Task: estimate the r²SCAN result for hexagonal Y3Sc2Ge3 (yttrium scandium germanide) (P63/mcm).
Answer: average atomic basin volume of yttrium from Bader analysis 18.2 Å3, average atomic basin volume of scandium from Bader analysis 12.8 Å3 and average atomic basin volume of germanium from Bader analysis 32.9 Å3

Q: What does r²SCAN give for Sc3Ag2Al (Cmmm)?
A: The average atomic basin volume of scandium from Bader analysis is 12.3 Å3, the average atomic basin volume of silver from Bader analysis is 27.8 Å3 and the average atomic basin volume of aluminum from Bader analysis is 26.5 Å3.

Q: What does r²SCAN give for tetragonal Hf-Ru-Pt-Al compound HfRuPtAl (I-4m2)?
A: The average atomic basin volume of hafnium from Bader analysis is 11.9 Å3, the average atomic basin volume of ruthenium from Bader analysis is 20.4 Å3, the average atomic basin volume of platinum from Bader analysis is 23.4 Å3 and the average atomic basin volume of aluminum from Bader analysis is 7.0 Å3.

Task: estimate the r²SCAN result for tetragonal Ca-Au-Ga-Al compound Ca2AuGa4Al3 (P-4m2).
Answer: average atomic basin volume of calcium from Bader analysis 14.6 Å3, average atomic basin volume of gold from Bader analysis 27.1 Å3, average atomic basin volume of gallium from Bader analysis 25.9 Å3 and average atomic basin volume of aluminum from Bader analysis 13.1 Å3

Task: estimate the r2SCAN+U result for RbLiUBr5 (C2/c).
Answer: average atomic basin volume of rubidium from Bader analysis 30.9 Å3, average atomic basin volume of lithium from Bader analysis 4.0 Å3, average atomic basin volume of uranium from Bader analysis 22.9 Å3 and average atomic basin volume of bromine from Bader analysis 45.6 Å3

Task: estimate the r²SCAN result for monoclinic Rb5LaMo4O16 (rubidium lanthanum molybdenum oxide) (P2/m).
Answer: average atomic basin volume of rubidium from Bader analysis 25.1 Å3, average atomic basin volume of lanthanum from Bader analysis 19.8 Å3, average atomic basin volume of molybdenum from Bader analysis 11.0 Å3 and average atomic basin volume of oxygen from Bader analysis 17.9 Å3

Task: estimate the r²SCAN result for tetragonal Sc2RuSnC (scandium ruthenium tin carbide) (P4/mmm).
Answer: average atomic basin volume of scandium from Bader analysis 10.7 Å3, average atomic basin volume of ruthenium from Bader analysis 20.2 Å3, average atomic basin volume of tin from Bader analysis 29.2 Å3 and average atomic basin volume of carbon from Bader analysis 12.3 Å3

Q: What does r²SCAN give for Ba3Mg4Ag2 (C2/m)?
A: The average atomic basin volume of barium from Bader analysis is 34.4 Å3, the average atomic basin volume of magnesium from Bader analysis is 26.9 Å3 and the average atomic basin volume of silver from Bader analysis is 46.7 Å3.

Q: What does r2SCAN+rVV10 give for tetragonal SrBi3O4Cl3 (I4mm)?
A: The average atomic basin volume of strontium from Bader analysis is 16.3 Å3, the average atomic basin volume of bismuth from Bader analysis is 19.5 Å3, the average atomic basin volume of oxygen from Bader analysis is 12.9 Å3 and the average atomic basin volume of chlorine from Bader analysis is 26.8 Å3.

Task: estimate the r²SCAN result for tetragonal Sc-Ti-Cu-Zn compound ScTiCu4Zn2 (P4/mmm).
Answer: average atomic basin volume of scandium from Bader analysis 10.4 Å3, average atomic basin volume of titanium from Bader analysis 10.1 Å3, average atomic basin volume of copper from Bader analysis 15.2 Å3 and average atomic basin volume of zinc from Bader analysis 14.2 Å3

Q: What does r²SCAN give for orthorhombic Cr-Co-Ir compound Cr2Co3Ir3 (Amm2)?
A: The average atomic basin volume of chromium from Bader analysis is 9.5 Å3, the average atomic basin volume of cobalt from Bader analysis is 11.2 Å3 and the average atomic basin volume of iridium from Bader analysis is 16.6 Å3.

Task: estimate the r²SCAN result for Rh3Ir2 (P21/m).
Answer: average atomic basin volume of rhodium from Bader analysis 13.3 Å3 and average atomic basin volume of iridium from Bader analysis 14.8 Å3

Task: estimate the r²SCAN result for AgGaSiS4 (I-4).
Answer: average atomic basin volume of silver from Bader analysis 21.2 Å3, average atomic basin volume of gallium from Bader analysis 12.6 Å3, average atomic basin volume of silicon from Bader analysis 5.8 Å3 and average atomic basin volume of sulfur from Bader analysis 28.8 Å3

Task: estimate the r²SCAN result for Ra2Si5N8 (Pmn21).
Answer: average atomic basin volume of radium from Bader analysis 24.8 Å3, average atomic basin volume of silicon from Bader analysis 3.3 Å3 and average atomic basin volume of nitrogen from Bader analysis 15.9 Å3

Q: What does r2SCAN+rVV10 give for rhombohedral LaY2ScS6 (lanthanum yttrium scandium sulfide) (R3)?
A: The average atomic basin volume of lanthanum from Bader analysis is 21.7 Å3, the average atomic basin volume of yttrium from Bader analysis is 14.7 Å3, the average atomic basin volume of scandium from Bader analysis is 10.5 Å3 and the average atomic basin volume of sulfur from Bader analysis is 31.4 Å3.

Q: What does r²SCAN give for Rb5ThF9 (Cmc21)?
A: The average atomic basin volume of rubidium from Bader analysis is 25.4 Å3, the average atomic basin volume of thorium from Bader analysis is 16.6 Å3 and the average atomic basin volume of fluorine from Bader analysis is 16.5 Å3.

Task: estimate the r²SCAN result for monoclinic Sr-Mg-Ga compound Sr4Mg3Ga2 (C2/m).
Answer: average atomic basin volume of strontium from Bader analysis 26.9 Å3, average atomic basin volume of magnesium from Bader analysis 29.1 Å3 and average atomic basin volume of gallium from Bader analysis 50.2 Å3

Task: estimate the r²SCAN result for monoclinic Bi(SO4)(OH) (P21/c).
Answer: average atomic basin volume of bismuth from Bader analysis 16.9 Å3, average atomic basin volume of hydrogen from Bader analysis 2.1 Å3, average atomic basin volume of sulfur from Bader analysis 3.4 Å3 and average atomic basin volume of oxygen from Bader analysis 14.1 Å3

Q: What does r2SCAN+rVV10 give for RaN (C2/m)?
A: The average atomic basin volume of radium from Bader analysis is 34.1 Å3 and the average atomic basin volume of nitrogen from Bader analysis is 18.6 Å3.

Task: estimate the r2SCAN+rVV10 result for triclinic C19H14Au2Cl2NP (P-1).
Answer: average atomic basin volume of nitrogen from Bader analysis 15.8 Å3, average atomic basin volume of hydrogen from Bader analysis 6.3 Å3, average atomic basin volume of gold from Bader analysis 29.9 Å3, average atomic basin volume of carbon from Bader analysis 11.4 Å3, average atomic basin volume of phosphorus from Bader analysis 9.1 Å3 and average atomic basin volume of chlorine from Bader analysis 32.7 Å3

Q: What does r²SCAN give for orthorhombic Mn-Pd-Pt compound Mn2PdPt3 (Pmc21)?
A: The average atomic basin volume of manganese from Bader analysis is 10.2 Å3, the average atomic basin volume of palladium from Bader analysis is 15.7 Å3 and the average atomic basin volume of platinum from Bader analysis is 17.8 Å3.

Task: estimate the r²SCAN result for orthorhombic Mg-Zn-Al compound MgZnAl6 (Amm2).
Answer: average atomic basin volume of magnesium from Bader analysis 5.8 Å3, average atomic basin volume of zinc from Bader analysis 19.2 Å3 and average atomic basin volume of aluminum from Bader analysis 17.8 Å3

Q: What does r²SCAN give for Ag9Ge2O8I (C2/m)?
A: The average atomic basin volume of silver from Bader analysis is 19.2 Å3, the average atomic basin volume of germanium from Bader analysis is 7.8 Å3, the average atomic basin volume of oxygen from Bader analysis is 13.0 Å3 and the average atomic basin volume of iodine from Bader analysis is 39.8 Å3.

Task: estimate the r²SCAN result for monoclinic W3Al2Si4 (tungsten aluminum silicide) (C2).
Answer: average atomic basin volume of tungsten from Bader analysis 18.6 Å3, average atomic basin volume of aluminum from Bader analysis 5.4 Å3 and average atomic basin volume of silicon from Bader analysis 14.6 Å3